Calculated properties

GaAl7N8 (Cm), Ag on Al's site, an ordered alloy, on the 2a site with 4 N neighbours at a mean 1.90 Å by DD-RSH-CAM -> nearest-neighbour Ag–N distance, charge state +1 2.15 Å, magnitude of the Ag displacement from its lattice site for defect charge +1 0.01 Å, nearest-neighbour Ag–N distance, charge state 0 2.14 Å, magnitude of the Ag displacement from its lattice site for defect charge 0 0.06 Å, nearest-neighbour Ag–N distance, charge state -1 2.16 Å, magnitude of the Ag displacement from its lattice site for defect charge -1 0.01 Å